DFT results

crystal & symmetry & method & calculated band gap [eV] \\
\hline
LiZrON & Pmmn, #59 & HSE06 & 2.9 \\